Within HSE06 multiphonon and radiative capture coefficients in Shockley-Read-Hall statistics, the Li–O complex in 10-nm-thick Ga$_{18}$In$_{18}$N$_{36}$ is found to have a base-10 logarithm of the SRH lifetime τ$_{SRH}$ of -8.74 s.